Simulation summary

formula & case & method & remark & Si 2p3/2 core-electron binding energy shift (ΔCEBE) relative to Si attached to 3 H and N in an isolated SiH$_{3}$(NiPr$_{2}$) molecule [eV] \\
\hline
pristine surface of amorphous InGaZnO$_{4}$ & Si atom (in C6H16NSi; bonded to 2 H and N, and to O of the surface) of reacted SiH3(NiPr2) (split into C6H16NSi (on Ga and O) and H (on Zn)), surface concentration Γ = 0.86 nm⁻² & PBEsol ΔSCF on r²SCAN+rVV10 geometries & not checked against measurements; one small patch, and a learned potential made the glass; other products may be lower & 1.09 \\